crystal; symmetry; case; functional; remark; energy of formation [eV]
WTi2IrO8; Cmm2; neutral O vacancy (site 4 of 4), 24-atom cell, from the pure elements; SCAN+rVV10; doubtful: it includes the strain energy of another functional's geometry; 4.9
V5Ru6Si; Cmmm; neutral V vacancy (next to 8 Ru and 6 V), 36-atom cell, from the pure elements; OFR2; doubtful: it includes the strain energy of another functional's geometry; 1.4
WC-type ZrSe; No. 187; neutral antisite Se on the Zr sublattice, supercell size: 54 atoms, chemical potential limit: Se-rich; BEEF-vdW; doubtful: it includes the strain energy of another functional's geometry; 1.5
K3TcC4N4O2; No. 2; neutral K-site vacancy (4-fold site), 28 atoms per supercell, pure elements as reference; r2SCAN+D3(BJ); -; 5.2
LaCu2BiO2Te2; P4mm; neutral Te vacancy (site 2 of 2), 32-atom cell, from the pure elements; r2SCAN+rVV10; doubtful: it includes the strain energy of another functional's geometry; 2.9
Ga3Al2N2P3; No. 8; neutral Ga-site vacancy (site 2 of 3), 30 atoms per supercell, pure elements as reference; LDA; doubtful: it includes the strain energy of another functional's geometry; 4.4
SnGe; No. 8; neutral Ge-site vacancy (next to 2 Ge and 2 Sn), supercell size: 36 atoms, chemical potential limit: Sn-rich; SG4; doubtful: it includes the strain energy of another functional's geometry; 1.4
aluminium thiophosphate; No. 12; neutral S-site vacancy (3-fold site), 48 atoms per supercell, pure elements as reference; r2SCAN+D3(BJ); -; 1.6